- atomic N adsorbed on GaN(0001), with NH2 on three in four of the top Ga atoms and NH3 on the rest, coverage 0.95 per nm²: r2SCAN+rVV10 (remark: the slab has an unscreened polarization field; at best metastable, as a reacted form is lower in r2SCAN+rVV10) shortest nonbonded distance from adsorbate N to surface H 2.59 Å
- α-cristobalite SiO₂(101) with 4.9 Si-CH₃ per nm² and adsorbed N₂, 0.61 intact molecules per nm²: r2SCAN+rVV10 shortest nonbonded distance from adsorbate N to surface H 2.88 Å, largest change in N-N bond length on adsorption 0.000 Å